Task: estimate the HSE06 result for trigonal In2S3.
Answer: computed least direct gap 1.96 eV
In the lab, In2S3 (β, tetragonal, spinel type, I41/amd) shows a smallest direct gap of 2.03 eV.

Q: What does r2SCAN give for the (10-10) surface of RaRh (P63/mmc)?
A: The work function is 1.9 eV.

Task: estimate the r2SCAN+rVV10 result for Mg4Te3Se (P-4m2).
Answer: magnetic moment 0.0 μB/atom

Task: estimate the VASP (PBEsol with hybrid band edges) result for GeO2 (dopant: Al, doping density: 10^18/cm³, growth: 1000 °C at anion share 1).
Answer: acceptor level 0.313 eV

Task: estimate the VASP (PBEsol with hybrid band edges) result for WS2 (dopant: Nb, doping density: 10^20.7/cm³, growth: 1000 °C at anion share 0.9).
Answer: log10 of the holes per cm³ 20.70 and supersaturation 0.147 eV

Q: What does r2SCAN+rVV10 give for the (001) LuSeCl surface (Pmmn)?
A: The ionization potential is 6.4 eV.

Q: What does r2SCAN+rVV10 give for LiMgPtSb (F-43m)?
A: The density is 8.58 g/cm³, the energy above competing phases is 124 meV/atom, the cohesive energy is 3.73 eV/atom and the states at Fermi level is 0.08 per eV per atom.

Task: estimate the VASP (PBE-D3) result for H2O on MgO(001) at −1% strain.
Answer: binding energy 0.513 eV

Q: What does r2SCAN give for BaZnOSe (P63mc)?
A: The volume is 23 Å³/atom.

Q: What does HSE06 give for CdCs2P2O7 (Pnma)?
A: The computed least direct gap is 5.24 eV and the density is 3.96 g/cm³.

Q: What does our DFT code (rVV10) give for Hf in CHA-type silica with 0 Ge?
A: The binding of H2O is 87.2 kJ/mol, the binding of CH3CN is 112 kJ/mol, the density is 1.75 g/cm³ and the largest sphere that passes is 3.5 Å.

Task: estimate the r2SCAN result for the (10-14) TiScN2 surface (R-3m).
Answer: barrier to splitting gaseous H2 in r2SCAN 0.60 eV, barrier to splitting adsorbed H2 in r2SCAN 0.72 eV, transition-state energy for splitting H2 in r2SCAN 0.60 eV, adsorption energy of whole H2 in r2SCAN -0.11 eV and energy of H2's fragments side by side in r2SCAN 0.55 eV